Simulation summary

1. BN (space group P-6m2, hexagonal), atomically thin sheet, layer count 5: rev-vdW-DF2 reciprocal of the direction-averaged inverse hole effective mass 2.117 mₑ
2. Sc2S2Se (space group I-4m2, tetragonal): LDA (remark: doubtful: the gap is so narrow that the bands may be inverted) reciprocal of the direction-averaged inverse hole effective mass 1.121 mₑ
3. NaLiTaNbO6 (space group R3, rhombohedral): PBEsol reciprocal of the direction-averaged inverse hole effective mass 2.608 mₑ, enthalpy of mixing ΔH_mix from the R3 end members Li2TaNbO6 and Na2TaNbO6 17.36 meV per atom
4. SnGeSi4O12 (space group C2, monoclinic): WC reciprocal of the direction-averaged inverse hole effective mass 3.008 mₑ
5. BiSb3O4Br4 (space group I4mm, tetragonal): LDA reciprocal of the direction-averaged inverse hole effective mass 0.794 mₑ, enthalpy of mixing ΔH_mix from the P4/nmm end members BiOBr and SbOBr -4.064 meV per atom
6. In2Ga4As3P3 (space group Cm): LDA reciprocal of the direction-averaged inverse hole effective mass 0.104 mₑ
7. SnSSe, atomically thin sheet: r2SCAN reciprocal of the direction-averaged inverse hole effective mass 0.396 mₑ, average two-dimensional elastic modulus E2D 68.51 N/m
8. Al4Sb3Bi (space group Pmm2, orthorhombic): PBE+D3(BJ) reciprocal of the direction-averaged inverse hole effective mass 0.139 mₑ, Voigt–Reuss–Hill shear modulus 28.99 GPa, isotropic Young's modulus in the Voigt–Reuss–Hill (VRH) scheme 73.30 GPa, highest zone-center phonon frequency of the computed cell 338.7 cm^-1, νH 0.264, aggregate compressional wave velocity VP 4.367 km s⁻¹
9. Si3GeO8 (space group P2, monoclinic): PBEsol reciprocal of the direction-averaged inverse hole effective mass 1.029 mₑ, enthalpy of mixing ΔH_mix from the Pbcn end members GeO2 and SiO2 12.54 meV per atom
10. Mg3Zn3S2Se3Te (space group Pm, monoclinic): r2SCAN reciprocal of the direction-averaged inverse hole effective mass 0.483 mₑ, enthalpy of mixing ΔH_mix from the Pm end members Zn6S2Se3Te and Mg6S2Se3Te 13.63 meV per atom
11. Sn2Pt2Se7S, sheet: LDA reciprocal of the direction-averaged inverse hole effective mass 0.376 mₑ, mixing energy relative to isostructural SnPtS4 and SnPtSe4 sheets 5.688 meV per atom
12. WSSe (space group P-3m1): LDA (VWN) reciprocal of the direction-averaged inverse hole effective mass 0.764 mₑ
13. TlInS2 (space group I222, orthorhombic): LDA reciprocal of the direction-averaged inverse hole effective mass 0.532 mₑ
14. K4AgAuP2 (space group C2/m, monoclinic): r2SCAN (remark: doubtful) reciprocal of the direction-averaged inverse hole effective mass 1.744 mₑ
15. TiSnSi2O8 (space group Pm, monoclinic): PBEsol reciprocal of the direction-averaged inverse hole effective mass 1.587 mₑ
16. 2H-WTe2: LDA (VWN) reciprocal of the direction-averaged inverse hole effective mass 0.479 mₑ
17. GeO (space group P4/nmm, tetragonal): rev-vdW-DF2 reciprocal of the direction-averaged inverse hole effective mass 1.349 mₑ
18. Ga10P8SbAs (space group Pm, monoclinic): PBE (remark: doubtful: the gap is so narrow that the bands may be inverted) reciprocal of the direction-averaged inverse hole effective mass 0.167 mₑ
19. 1T-SnSe2 (space group P-3m1): PBE+D3(BJ) reciprocal of the direction-averaged inverse hole effective mass 0.512 mₑ
20. W2Se3S (space group Cm, monoclinic), atomically thin sheet, 1 monolayer: GLLB-SC reciprocal of the direction-averaged inverse hole effective mass 0.445 mₑ
21. Na2TaNbO6 (space group R3, rhombohedral): PBEsol (remark: doubtful) reciprocal of the direction-averaged inverse hole effective mass 4.599 mₑ
22. Mg3Zn2CdTe6 (space group P31m, trigonal): PBEsol reciprocal of the direction-averaged inverse hole effective mass 0.280 mₑ, Voigt–Reuss–Hill shear modulus 14.46 GPa, isotropic Young's modulus in the Voigt–Reuss–Hill (VRH) scheme 38.83 GPa, highest zone-center phonon frequency of the computed cell 257.7 cm^-1, enthalpy of mixing ΔH_mix from the P3m1 end members MgZnTe2 and MgCdTe2 -3.567 meV per atom, νH 0.342
23. AlGa2B3N6 (space group Cm, monoclinic): PBEsol reciprocal of the direction-averaged inverse hole effective mass 0.632 mₑ, Voigt–Reuss–Hill shear modulus 138.6 GPa, isotropic Young's modulus in the Voigt–Reuss–Hill (VRH) scheme 350.4 GPa, highest zone-center phonon frequency of the computed cell 1054 cm^-1, enthalpy of mixing ΔH_mix from the R3m end members GaBN2 and AlBN2 -2.681 meV per atom, νH 0.265
24. Na2AgIn3S6 (space group C2/m, monoclinic): LDA reciprocal of the direction-averaged inverse hole effective mass 0.452 mₑ
25. Pb8SeS3Te4 (space group R-3m, rhombohedral): PBEsol reciprocal of the direction-averaged inverse hole effective mass 0.105 mₑ, enthalpy of mixing ΔH_mix from the R-3m end members Pb2SeTe and Pb2STe 1.988 meV per atom
26. Mg2Zn2SiGeO8 (space group Imm2, orthorhombic): PBE reciprocal of the direction-averaged inverse hole effective mass 1.209 mₑ, Voigt–Reuss–Hill shear modulus 84.08 GPa, isotropic Young's modulus in the Voigt–Reuss–Hill (VRH) scheme 216.4 GPa, highest zone-center phonon frequency of the computed cell 757.2 cm^-1, enthalpy of mixing ΔH_mix from the Imma end members MgZnSiO4 and MgZnGeO4 4.296 meV per atom, νH 0.287
27. BaPbZr2O6 (space group P4/mmm, tetragonal): PBE (remark: doubtful) reciprocal of the direction-averaged inverse hole effective mass 1.681 mₑ
28. CdMnSeTe (space group R3m, rhombohedral): PBE (remark: not the ground state) reciprocal of the direction-averaged inverse hole effective mass 0.165 mₑ, largest on-site spin moment 4.801 μB
29. Al2TaNbO8 (space group P2): PBEsol (remark: doubtful) reciprocal of the direction-averaged inverse hole effective mass 1.765 mₑ
30. BAs (space group P3m1, trigonal), atomically thin sheet, layer count 4: PW91 (remark: doubtful) reciprocal of the direction-averaged inverse hole effective mass 0.581 mₑ
31. Sc2BiSbSe4Te2 (space group Cm), sheet, 1 layer: LDA reciprocal of the direction-averaged inverse hole effective mass 0.394 mₑ
32. HfSiN2O (space group Cc, monoclinic): PBE (remark: doubtful) reciprocal of the direction-averaged inverse hole effective mass 1.839 mₑ